Simulation summary

SnPbS₂ in No. 123 / DFT (PBEsol) / ρ_calc 6.540 g cm⁻³ / avg. NN distance r_NN 2.914 Å / mean Pb–neighbor distance (6 nearest neighbors) 2.915 Å / mean Sn–neighbor distance (6 nearest neighbors) 2.915 Å [experiment: SnPbS2 (teallite, Pnma): density = 6.4 g/cm³]
TaNbC₂ in No. 12 / r2SCAN meta-GGA / density of electronic states g(E) within roughly 0.4 eV on either side of the Fermi level 0.313 states/eV per atom
matlockite-type BaFCl(100) surface, 4.4 Å film / HSE06@PBE / electron affinity 1.56 eV
skippenite (Bi₂Se₂Te), sheet, 2 layers / rev-vdW-DF2 / cleaving energy 0.40 J/m^2